Computed values

[PET-MAD-S 1.6 (machine-learned potential)] In2GaAlSb4 (R3m), neutral Al vacancy, 32-atom cell, from the pure elements: formation energy E_f = 2.55 eV
[MACE-MPA-0 (machine-learned potential)] Fe₂Ni₃Zn (Pmmm), neutral antisite Fe on the Ni sublattice (next to 4 Fe, 4 Ni and 4 Zn), 36-atom host supercell, chemical potentials taken from the elemental phases: formation energy E_f = 0.44 eV
[PET-OMAD-S (machine-learned potential)] titanium nitride (I4/mmm), neutral Ti-site vacancy, (001) biaxial strain ε = +0.75%, 54-atom cell, Ti-rich limit: formation energy E_f = 3.49 eV
[DFT (LDA)] AlIn₅N₆ (P3m1), neutral N-site vacancy (site 1 of 6), 36-atom host supercell, chemical potentials taken from the elemental phases (remark: doubtful: it includes the strain energy of another functional's geometry): formation energy E_f = 2.34 eV
[WC] NbP (I41md), neutral Li interstitial, 36-atom cell, P-rich (remark: doubtful: it includes the strain energy of another functional's geometry): formation energy E_f = 1.16 eV
[MACE-MPA-0 (machine-learned potential)] HfZr3O8 (Pmm2), neutral O vacancy (site 2 of 6), 24-atom cell, from the pure elements: formation energy E_f = 5.79 eV
[SevenNet-l3i5 (machine-learned potential)] infinite-layer CaCuO₂, neutral Ca-site vacancy, 32-atom host supercell, chemical potentials taken from the elemental phases: formation energy E_f = 6.73 eV
[PET-OMAD-S (machine-learned potential)] Si₇Sn (P4̄m2), neutral Si-site vacancy (site 3 of 4), in the silicon-rich limit, using a cell of 32 atoms: formation energy E_f = 3.29 eV
[PET-OMat-S (machine-learned potential)] theta-Al2O3 (C2/m), neutral Al vacancy (6-fold site), 30-atom cell, Al-rich: formation energy E_f = 12.27 eV
[PET-OMat-S (machine-learned potential)] Ag₃Co₃Sn₂ (R3̄m), neutral Sn-site vacancy, 32-atom host supercell, chemical potentials taken from the elemental phases: formation energy E_f = 1.87 eV
[DFT (LDA)] Mo₄S₅Se₃ (P3m1), neutral Se-site vacancy (site 3 of 3), 36-atom host supercell, chemical potentials taken from the elemental phases (remark: doubtful: it includes the strain energy of another functional's geometry): formation energy E_f = 2.84 eV
[MACE-MPA-0 (machine-learned potential)] chalcopyrite magnesium silicon nitride (I4̄2d), neutral N-site vacancy, 32-atom host supercell, chemical potentials taken from the elemental phases: formation energy E_f = 4.53 eV